Computed values

ωB97M-V//ωB97X-D3(BJ) gives the reaction TeS⁺(g) → Te(g) + S⁺(g) (remark: not checked against measurements) a dissociation energy (T = 0 K) of 4.87 eV.
ωB97M-V//ωB97X-D3(BJ) predicts that the gas-phase dissociation GaCl2(StBu)⁺ → GaCl2⁺ + StBu (remark: not checked against measurements) has a dissociation energy (T = 0 K) of 2.40 eV.
ωB97M-V//ωB97X-D3(BJ) predicts that the gas-phase dissociation InMe(OiPr)⁻ → In(OiPr)⁻ + CH3 (remark: not checked against measurements) has a dissociation energy (T = 0 K) of 2.28 eV.
ωB97M-V//ωB97X-D3(BJ) predicts that the gas-phase dissociation InH2(OEt)⁺ → InH(OEt)⁺ + H (remark: not checked against measurements) has a dissociation energy (T = 0 K) of 1.14 eV.
ωB97M-V//ωB97X-D3(BJ) predicts that the gas-phase dissociation NiHF⁺ (rearranged) → NiF⁺ + H (remark: not checked against measurements) has a dissociation energy (T = 0 K) of 4.05 eV.
ωB97M-V//ωB97X-D3(BJ) predicts that the gas-phase dissociation EtCOMe⁺ → CH3CH2CO + CH3⁺ (parent molecule: 2-butanone) (remark: not checked against measurements) has a dissociation energy (T = 0 K) of 3.95 eV.
ωB97M-V//ωB97X-D3(BJ) gives the gas-phase dissociation CBr2I⁺ → CBr2⁺ + I (remark: not checked against measurements) a dissociation energy (T = 0 K) of 2.76 eV.
ωB97M-V//ωB97X-D3(BJ) gives the gas-phase dissociation MnCl(CO)2⁺ → Mn(CO)2⁺ + Cl (remark: not checked against measurements) a dissociation energy (T = 0 K) of 3.75 eV.
ωB97M-V//ωB97X-D3(BJ) predicts that the gas-phase dissociation CF2=CH⁻ → C2HF + F⁻ (parent molecule: 2,2-difluorovinyl radical) (remark: not checked against measurements) has a dissociation energy (T = 0 K) of 1.34 eV.
ωB97M-V//ωB97X-D3(BJ) predicts that Cl atom loss from gas-phase WCl4(OH)⁻ to give WCl3(OH)⁻ (remark: not checked against measurements) has a dissociation energy (T = 0 K) of 4.24 eV.
ωB97M-V//ωB97X-D3(BJ) gives the gas-phase dissociation SiPhCl3⁻ → SiCl3 + Ph⁻ (remark: not checked against measurements) a dissociation energy (T = 0 K) of 3.68 eV.
ωB97M-V//ωB97X-D3(BJ) gives the gas-phase dissociation Se(SiMe3)Cl⁻ → Se(SiMe3) + Cl⁻ (remark: not checked against measurements) a dissociation energy (T = 0 K) of 0.80 eV.
ωB97M-V//ωB97X-D3(BJ) gives the gas-phase dissociation Ru(CO)(NH3)⁻ → Ru(CO)⁻ + NH3 (remark: not checked against measurements) a dissociation energy (T = 0 K) of 0.85 eV.
ωB97M-V//ωB97X-D3(BJ) predicts that the gas-phase dissociation SnCl2(OEt)⁻ → SnCl(OEt) + Cl⁻ (remark: not checked against measurements) has a dissociation energy (T = 0 K) of 2.04 eV.
ωB97M-V//ωB97X-D3(BJ) predicts that the gas-phase dissociation SnF4(OH2)⁺ (in loosely held pieces) → SnF4 + H2O⁺ (remark: not checked against measurements; DFT may falsely share the charge between the ion's pieces) has a dissociation energy (T = 0 K) of 1.20 eV.
ωB97M-V//ωB97X-D3(BJ) predicts that the unimolecular decomposition PS⁻ → P⁻ + S in vacuum (remark: not checked against measurements) has a dissociation energy (T = 0 K) of 5.31 eV.
ωB97M-V//ωB97X-D3(BJ) gives the gas-phase dissociation Se(NEtMe)(OH)⁻ → Se(OH) + NEtMe⁻ (remark: not checked against measurements) a dissociation energy (T = 0 K) of 1.85 eV.
ωB97M-V//ωB97X-D3(BJ) gives the gas-phase dissociation IrCp(CNMe)⁻ → IrCp + CNMe⁻ (as loosely held pieces) (CNMe: methyl isocyanide) (remark: not checked against measurements) a dissociation energy (T = 0 K) of 4.30 eV.
ωB97M-V//ωB97X-D3(BJ) predicts that the gas-phase dissociation SeMe(vinyl)⁺ → SeMe⁺ + C2H3 (remark: not checked against measurements) has a dissociation energy (T = 0 K) of 3.91 eV.
ωB97M-V//ωB97X-D3(BJ) gives the gas-phase dissociation TeMe(SiH3)⁻ (in loosely held pieces) → Te(SiH3) + CH3⁻ (remark: not checked against measurements) a dissociation energy (T = 0 K) of 2.32 eV.
ωB97M-V//ωB97X-D3(BJ) gives the gas-phase dissociation AlCl(NEtMe)⁺ (rearranged) → Al(NEtMe) + Cl⁺ (remark: not checked against measurements) a dissociation energy (T = 0 K) of 9.72 eV.
ωB97M-V//ωB97X-D3(BJ) gives the gas-phase dissociation InMe2(nPr)⁻ → InMe2⁻ + nPr (remark: not checked against measurements) a dissociation energy (T = 0 K) of 1.56 eV.
ωB97M-V//ωB97X-D3(BJ) gives the gas-phase dissociation HfCpH2⁻ → HfCpH + H⁻ (remark: not checked against measurements; a ground state's spin is unsure; spin-contaminated; a structure keeps a stray imaginary mode) a dissociation energy (T = 0 K) of 2.72 eV.
ωB97M-V//ωB97X-D3(BJ) predicts that the gas-phase dissociation As(tBu)Cl2⁺ → AsCl2⁺ + tBu (remark: not checked against measurements) has a dissociation energy (T = 0 K) of 2.28 eV.